Computed values

atomic Cl adsorbed on Ni/Si-terminated NiSi(111) precovered with 1.9 Me-amd per nm², 1.54 nm² cell, Me-amd: N,N'-dimethylacetamidinate by RPBE//rev-vdW-DF2 (remark: the same calculation in rev-vdW-DF2 missed its lab check on clean surfaces; the layer rearranges into a higher form than its reference, and a lower one may exist; the search may have missed a lower arrangement of the layer; the clean surface's cell may differ in width) → coverage-induced change in adsorption energy from the clean surface (positive if weaker) -0.36 eV
H₂/Ru(101̄5) with 2.4 acac nm⁻² preadsorbed, 1.69 nm² cell, acac: acetylacetonate by RPBE//rev-vdW-DF2 (remark: the same calculation in rev-vdW-DF2 missed its lab check on clean surfaces; it may split as it lands; the clean surface's cell may differ in width) → coverage-induced change in adsorption energy from the clean surface (positive if weaker) 0.32 eV
COOH adsorbed on Ir(111) precovered with 2.5 Me-amd per nm², 1.61 nm² cell, Me-amd: N,N'-dimethylacetamidinate by r2SCAN+rVV10//rev-vdW-DF2 (remark: the same calculation in rev-vdW-DF2 missed its lab check on clean surfaces; the clean surface's cell may differ in width) → coverage-induced change in adsorption energy from the clean surface (positive if weaker) 0.14 eV
HI on Cp-precovered Rh(111) (1.9 Cp/nm²), periodic surface cell of 1.57 square nanometres by RPBE//rev-vdW-DF2 (remark: the same calculation in rev-vdW-DF2 missed its lab check on clean surfaces; an adsorbed state may be short-lived; the clean surface was searched harder than the layer; the clean surface's cell may differ in width) → coverage-induced change in adsorption energy from the clean surface (positive if weaker) 0.29 eV
H₂ on CH₂CHCH₂-precovered Mo(321) (2.7 CH₂CHCH₂/nm²), periodic surface cell of 1.11 square nanometres by optB88-vdW//rev-vdW-DF2 (remark: the same calculation in rev-vdW-DF2 missed its lab check on clean surfaces; it may split as it lands) → coverage-induced change in adsorption energy from the clean surface (positive if weaker) 0.14 eV
SiH₄ on the Ni-terminated (100) surface of δ-Ni₂Si (axes b < a < c) bearing 13.4 Si atoms per nm², periodic surface cell of 1.05 square nanometres by r2SCAN+rVV10//rev-vdW-DF2 (remark: the same calculation in rev-vdW-DF2 missed its lab check on clean surfaces; it binds differently on the clean surface) → coverage-induced change in adsorption energy from the clean surface (positive if weaker) 1.72 eV